DFT results

* N vacancy near the heterointerface of Al₀.₅Ga₀.₅N grown pseudomorphically on GaN(0001), 6.1 Å deep in GaN from interface 2, the N-polar (0001̄) face of GaN in contact with Al₀.₅Ga₀.₅N, 4-fold Ga coordinated: hybrid DFT (HSE06) (remark: one site in one model) total spin magnetization in charge state -1 0.00 μ_B, d(Ga–Ga), shortest across the vacancy in the -1 charge state 2.67 Å
* O vacancy with added H and NH2 near the interface of SiO2 on Si(001) (model 2), in the silicon, 0.8 Å away from interface 1: hybrid DFT (HSE06) (remark: one site in one model) total spin magnetization in charge state +1 1 μ_B, highest Hirshfeld atomic spin density, on Si, q = +1 0.40 μ_B
* bare Mo(110), band of the rock of CH3 bonded to Al (the lower in wavenumber of 2 such; one mode per cell) at the reacting site after the step AlHMe2 → AlMe2* + H*, 1.1 nm² cell: rev-vdW-DF2 (remark: not checked against measurements; the product may have lower forms) IR intensity per cell from the dynamic dipole normal to the surface 0.2 km/mol
* amorphous In-Zn oxide (In:Zn = 2:1), O atom (bonded to 4 In; 3.15 Å from the defect) at an O vacancy holding two H (charge +2; as one H on metal and a hydroxyl; the missing O was bonded to 1 In and 2 Zn; nearest metals Zn at 1.7 Å, In at 2.1 Å, Zn at 2.5 Å, In at 3.4 Å and In at 3.5 Å): DFT (r2SCAN) (remark: not checked against measurements; a learned potential made the glass; without the cell's charged background, about 0.2 eV higher per unit of positive charge; with the core hole its sign may differ) ΔE_B(O 1s, initial state) with respect to the pristine-film O average 0.51 eV, change in the atom's initial-state O 1s binding energy on introducing the defect -0.06 eV
* SrO-terminated tetragonal SrTiO₃(001), initially bare, with 0.8 O per nm² each replaced by 2 F, surface unit cell of 1.21 nm²: r2SCAN+rVV10 valence band edge of the top half of the slab, referenced to the vacuum level -4.72 eV, lowest unoccupied eigenvalue of the upper half of the slab, aligned to the vacuum level -2.22 eV
* initially bare TiN(100), then modified (N replaced by 3 F: 5.6 per nm²), recoil ejection of F from the surface, kick along the outward normal to the F atom, which has 3 F-Ti bonds to the surface and lies 2.81 Å below the highest atom, 0.71 nm² cell at 0 K, one trajectory after a recoil of 10.77 eV: r2SCAN molecular dynamics net upward shift of the fluorine atom 5.21 fs into the trajectory 0.54 Å, net upward shift of the fluorine atom 10.69 fs into the trajectory 1.08 Å, net upward shift of the fluorine atom 15.65 fs into the trajectory 1.52 Å, net upward shift of the fluorine atom 22.46 fs into the trajectory 2.05 Å, net upward shift of the fluorine atom 30.44 fs into the trajectory 2.59 Å, net upward shift of the fluorine atom 37.9 fs into the trajectory 3.03 Å
* nickel adatom defect on an unsupported β-phase antimonene monolayer: rev-vdW-DF2 favored charge state with the Fermi energy at the gap centre 0.00 e
* Si-Si bond scission by HF₂⁻(aq) at the SiH₂-SiH₂ unit of cyclo-SiH₂(SiH₂)₅ (a molecular model of a-Si), 3 additional explicit H₂O, etchant at 1 mol L⁻¹, associative reaction path: LC-ωPBE-D3(BJ)/SMD//B3LYP-D4 (remark: this method missed its lab check) largest free energy barrier at 25 °C measured from the reactants or any preceding minimum 118.9 kJ/mol, log10 of the per-bond transition state theory rate in s⁻¹ at 25 °C in 1 M etchant -8.0
* monoclinic ZrO₂ (P2₁/c), Sr_{Zr}-v_{O}, charge -1, spin 1/2, on the O site with 3 Zr at a mean 2.09 Å, about C1 symmetry, nucleus: Zr with 6 O at 2.00 to 2.28 Å, 3.59 Å from the atom with the most spin: PBEsol on HSE06 geometries (remark: not checked against measurements; the sign means little, as η is near 1) e²qQ/h (⁹¹Zr) -47.2 MHz
* wurtzite GaN (P6₃mc), B_{Ga}-P_{N}, charge +1, spin 1/2, about Cs symmetry, nucleus: N with 1 B at 1.58 Å and 3 Ga at 2.00 to 2.09 Å, 2.87 Å from the atom with the most spin: hybrid DFT (HSE06) (remark: this charge is never the stable one) ¹⁴N principal hyperfine coupling constant (smallest in magnitude) 4.50 MHz, ¹⁴N A-tensor eigenvalue of intermediate magnitude 4.74 MHz, ¹⁴N HFC tensor principal value of greatest magnitude 20.2 MHz, part of the ¹⁴N hyperfine constant a_iso due to core-electron spin polarization -5.20 MHz
* zincblende SiC, Ga_{C} defect, charge state -1: r2SCAN + T-matrix (remark: not checked against measurements; the defect's scattering is probably a little low; a charged defect's resonance can depend on the cell's size) lowest resonant phonon-scattering frequency, sharp or broad, from the scattering phase shifts 5.1 THz
* β-Si3N4 (P63/m), Al on Si's site next to Si on N's site, in its lowest form at each charge: DD-r2SCAN (remark: the pair may not be bound; its two charges lie on unlike sites or axes; not checked against measurements) (2-/0) CTL above the VBM 4.28 eV, pressure coefficient of ε(0/-2) − E_V -12 meV/GPa, rate of change with pressure of E_C − E_T for the (0/-2) level 26 meV/GPa
* amorphous Si4O5N2, reaction Si-N + H2 → Si-H + H-N of one molecule with one Si-N bond, at one 1.8 Å bond picked for a low transition state, with the attacked Si bonded to 3 N and 1 O, and the leaving N to 3 Si at angles of 88° and 129° to the bond: r2SCAN+rVV10 (remark: this method missed its lab check on reaction energies; a learned potential made the glass) ΔE_rxn (vs. free molecule + empty glass, negative = favourable) -0.07 eV
* monoclinic HfO2 (P21/c), La on Hf's site next to Ta on Hf's site, in its lowest form at each charge: DFT (r2SCAN) (remark: not checked against measurements) (-/0) CTL above the VBM 4.03 eV, pressure coefficient of ε(0/-1) − E_V 15 meV/GPa, rate of change with pressure of E_C − E_T for the (0/-1) level -9 meV/GPa
* free-standing (1̄11) slab of monoclinic (P21/c) ZrO₂ with 6 cation layers, 2×1, bare, 1 Si for Zr per cell (89 Å²), dopants in the cation layer just beneath the outermost one: PBEsol on r2SCAN+rVV10 geometries (remark: not checked against measurements) energy to dissolve Si, consuming low cristobalite and producing monoclinic ZrO₂ 1.925 eV per Si, change in vacuum-level discontinuity on dopant incorporation (surface near the dopants minus remote surface) -0.06 eV
* non-crystalline In–Ga–Zn oxide with [In]:[Ga]:[Zn] = 1:1:2, O atom (bonded to 2 Ga and 1 Zn; 3.18 Å from the defect) at an O vacancy (charge +2; the missing O was bonded to 4 Zn; nearest metals Zn at 2.2 Å, Zn at 2.5 Å, Zn at 2.6 Å, Ga at 3.3 Å and Ga at 3.6 Å): DFT (r2SCAN) (remark: such values missed their lab check; a learned potential made the glass) ¹⁷O C_Q 5.38 MHz, η_Q 0.65
* tetragonal perovskite PbTiO₃, Pt_{Pb} defect: DD-RSH-CAM (remark: a further charge may be stable) lower end of the stable charge-state range 0.00 e
* InAl3As4 (P-43m), Co on In's site, an ordered alloy: DFT (r2SCAN) nearest-neighbor Co-As distance (charge state +1) 2.34 Å, distance of the Co atom from the lattice site, charge +1 0.03 Å, nearest-neighbor Co-As distance (charge state -1) 2.40 Å, distance of the Co atom from the lattice site, charge -1 0.00 Å
* product complex of the vapor-phase ligand redistribution In(C₂H₅)Cl₂ + Zn(C₂H₅)₂ → In(C₂H₅)₂Cl + Zn(C₂H₅)Cl, multiplicity: singlet: PW6B95-D3(BJ)//ωB97X-D3(BJ) (remark: not checked against measurements) H(298 K) − ΣH(free reactants, 298 K) -146.6 kJ/mol
* bare Rh(111), ordered monolayer of the thiol C12H23F3S (R-SH → RS* + ½ H2, R = 12,12,12-trifluorododecyl), 4.02 molecules per nm², 1 per cell: rev-vdW-DF2 (remark: this kind of calculation missed its lab check) film thickness from the topmost atom of the uncoated substrate to the topmost atom of the monolayer, ignoring hydrogen 14.0 Å
* Ag (Fm3̄m), Ru_Ag at the 1/2⟨110⟩ edge dislocation, b = 1/2⟨110⟩, line direction ⟨112⟩, slip plane (111), defect spacing of 9.9 Å along the line: DFT (PBEsol) (remark: the same calculation in r2SCAN missed its lab check) defect–dislocation binding energy, positive for attraction 0.04 eV
* Pb adatom on free-standing graphene with a divacancy having 4 edge C atoms substituted by O, adsorbed state, relaxed: r2SCAN+rVV10 Bader charge on the Pb atom 1.22 e, Hirshfeld spin population of Pb, N↑ − N↓ 0.00 μ_B, M_tot 0.0 μ_B, shortest lead–oxygen distance 2.17 Å, shortest lead–carbon distance 2.32 Å
* NbB2 (P6/mmm), interstitial Ta: DFT (r2SCAN) Bader charge on Ta 0.90 e, magnetic moment on the Ta atom 0 μ_B, relaxation volume ΔV_rel 30.0 Å³, closest Ta-B contact 2.23 Å, closest Ta-Nb contact 2.56 Å
* corundum (Al₂O₃), Cl_{O}-Ga_{Al}, charge 0, spin 1/2, about C1 symmetry, nucleus: O with 3 Al at 1.83 to 1.93 Å and 1 Ga at 1.98 Å, 1.98 Å from the atom with the most spin: r2SCAN on HSE06 geometries (remark: this charge is never the stable one; in a test radical the isotropic part was over 25% off the all-electron value) isotropic part of the ¹⁷O hyperfine tensor -132 MHz, uniaxial hyperfine constant b of the oxygen-17 nucleus (A∥ = a + 2b) -16.6 MHz